Simulation summary

Within DFT-PBEsol, Sc2MoB6 (P6/mmm) is found to have a lowest optical-branch frequency at the BZ center (negative for an imaginary mode) of 266.2 cm^-1, a phonon-induced electrical resistivity parallel to the basal plane at 300 K of 11.08 uOhm cm, a 300 K lattice-scattering resistivity along c of 15.34 uOhm cm, an EPC constant λ of 0.191 and an average distance an electron travels between collisions at 300 K of 24.63 nm. Within HSEsol, Gd3AlC (Pm-3m) is found to have a lowest optical-branch frequency at the BZ center (negative for an imaginary mode) of 67.34 cm^-1. Ni4Zn3Al (I4/mmm) (at 2.5 GPa) was studied in DFT-PBEsol, where its lowest optical-branch frequency at the BZ center (negative for an imaginary mode) equals 166.1 cm^-1. MgLaCu2 (Fm-3m) (+3.6% biaxial strain in the (111) plane) was studied in DFT-r2SCAN (remark: doubtful), where its lowest optical-branch frequency at the BZ center (negative for an imaginary mode) equals 37.52 cm^-1. Within DFT-PBEsol, CuGaGe2O6 (R3) (on the lattice of CuGaSn2O6) is found to have a lowest optical-branch frequency at the BZ center (negative for an imaginary mode) of 86.31 cm^-1. HfTiVN3 (P3m1) (-1.6% biaxial strain in the (0001) plane) was studied in PET-OMat-S (machine-learned potential), where its lowest optical-branch frequency at the BZ center (negative for an imaginary mode) equals 122.8 cm^-1. hexagonal WC (+2.25% shear strain between [0001] and [11-20]) was studied in DFT-HSE06, where its lowest optical-branch frequency at the BZ center (negative for an imaginary mode) equals 577.5 cm^-1. C (R-3m) was studied in DFT (LDA), where its lowest optical-branch frequency at the BZ center (negative for an imaginary mode) equals 17.75 cm^-1. Within DFT-r2SCAN, TaPt5 (C2/m) (-3% biaxial strain in the (001) plane) is found to have a lowest optical-branch frequency at the BZ center (negative for an imaginary mode) of 102.9 cm^-1. ordered Si0.5Ge0.5 (Pmma) was studied in DFT-PBEsol, where its lowest optical-branch frequency at the BZ center (negative for an imaginary mode) equals 94.06 cm^-1, its average lattice thermal conductivity at 300 K equals 54.31 W/(m·K) and its average κL at 300 K (isotopically pure) equals 62.08 W/(m·K). Within GFN1-xTB (tight binding), GeSi4C5 (I-4m2) is found to have a lowest optical-branch frequency at the BZ center (negative for an imaginary mode) of 162.3 cm^-1. Within MACE-MPA-0 (machine-learned potential), NiB (Cmcm) (+1.5% shear strain between [010] and [100]) is found to have a lowest optical-branch frequency at the BZ center (negative for an imaginary mode) of 195.6 cm^-1.